Calculated properties

## ZnIn2SnO6 (R3)
r2SCAN meta-GGA results
average on-site IFC (Zn): 122 N/m
average on-site IFC (In): 266 N/m
average on-site IFC (Sn): 418 N/m
average on-site IFC (O): 197 N/m

## BaSn<sub>2</sub>O<sub>3</sub> (Cmcm)
r2SCAN meta-GGA results
average on-site IFC (Ba): 74 N/m
average on-site IFC (Sn): 227 N/m
average on-site IFC (O): 143 N/m

## Ba2CoSi2O7 (C2/c)
r²SCAN+U results
average on-site IFC (Ba): 97 N/m
average on-site IFC (Co): 207 N/m
average on-site IFC (Si): 730 N/m
average on-site IFC (O): 278 N/m

## γ′-Co<sub>4</sub>N
r2SCAN meta-GGA results
average on-site IFC (Co): 158 N/m
average on-site IFC (N): 308 N/m